formula	system	method	remark	d<sub>min</sub>(O_ads-Cu_surf) [Å]
WO2Cl2 adsorbed on bare Cu(111)	coverage 1.14 per nm², intact	rev-vdW-DF2	at best metastable, as a reacted form is lower in r2SCAN+rVV10	2.11